## Al₄Ni₂IrRu (Pmm2, #25)
PET-OMat-S (machine-learned potential) results
Hill shear modulus: 69.41 GPa
Young's modulus (Voigt–Reuss–Hill average): 184.8 GPa
Voigt-Reuss-Hill Poisson ratio ν_VRH: 0.332
aggregate compressional wave velocity VP: 5.741 km s⁻¹
speed of sound (shear waves, polycrystal): 2.882 km s⁻¹
ΘD (elastic): 410.6 K

## TaLi₃Se₄ (I-42m, #121)
DFT (LDA) results
Hill shear modulus: 7.55 GPa
Young's modulus (Voigt–Reuss–Hill average): 20.84 GPa
elastic tensor component C11: 40.43 GPa
elastic tensor component C12: 22.19 GPa
elastic tensor component C13: 24.36 GPa

## gadolinium aluminum garnet (Al₅Gd₃O₁₂)
PET-OMat-S (machine-learned potential) results
Hill shear modulus: 95.57 GPa
Young's modulus (Voigt–Reuss–Hill average): 240.5 GPa
elastic tensor component C11: 292.0 GPa
elastic tensor component C12: 102.6 GPa
elastic tensor component C44: 96.16 GPa
Voigt-Reuss-Hill Poisson ratio ν_VRH: 0.258

## FeTiAs (P-62m, #189)
DFT-r2SCAN results
remark: doubtful: the cells may be in different spin or electronic states, so their differences needn't come from the stated change
Hill shear modulus: 102.4 GPa
Young's modulus (Voigt–Reuss–Hill average): 262.6 GPa
elastic tensor component C11: 331.2 GPa
elastic tensor component C12: 126.3 GPa
elastic tensor component C13: 141.2 GPa
elastic tensor component C33: 326.7 GPa

## NaEuAg2Cu2Ge4 (C222)
SevenNet-0 (machine-learned potential) results
Hill shear modulus: 16.98 GPa
Young's modulus (Voigt–Reuss–Hill average): 46.83 GPa
Voigt-Reuss-Hill Poisson ratio ν_VRH: 0.379
aggregate compressional wave velocity VP: 3.574 km s⁻¹
speed of sound (shear waves, polycrystal): 1.575 km s⁻¹
ΘD (elastic): 196.3 K

## Pd₄TiHf₂As₄ (Pm, #6)
PET-OMAD-S (machine-learned potential) results
Hill shear modulus: 53.97 GPa
Young's modulus (Voigt–Reuss–Hill average): 143.0 GPa
Voigt-Reuss-Hill Poisson ratio ν_VRH: 0.325
aggregate compressional wave velocity VP: 4.572 km s⁻¹
speed of sound (shear waves, polycrystal): 2.328 km s⁻¹
ΘD (elastic): 301.2 K

## Sn₄AgPt₂ (R-3m, #166)
PET-MAD-S 1.6 (machine-learned potential) results
Hill shear modulus: 27.58 GPa
Young's modulus (Voigt–Reuss–Hill average): 74.38 GPa
elastic tensor component C11: 118.0 GPa
elastic tensor component C12: 67.62 GPa
elastic tensor component C13: 53.89 GPa
elastic tensor component C33: 149.5 GPa

## Ta5VPt2 (P-4m2)
MACE-MPA-0 (machine-learned potential) results
Hill shear modulus: 107.5 GPa
Young's modulus (Voigt–Reuss–Hill average): 285.9 GPa
elastic tensor component C11: 459.1 GPa
elastic tensor component C12: 182.6 GPa
elastic tensor component C13: 191.2 GPa
elastic tensor component C33: 472.1 GPa